First-principles data

compound, symmetry, functional, result
thulium tantalate, P2/c, r2SCAN, me* (DOS) 3.4 m_e; effective density of states in the conduction band at room temperature 1.6e+20 cm^-3; energy separation between the two lowest conduction bands 0.11 eV; hole effective mass mp* 2.4 m_e; mdh* 2.4 m_e; Nv at room temperature 9.4e+19 cm^-3
body-centered cubic tin, -, r2SCAN, 400–700 nm absorption cross section per volume of a sphere in water in the small-particle limit 3.4 μm²/μm³; 700–1350 nm absorption cross section per volume of a sphere in water in the small-particle limit 1.1 μm²/μm³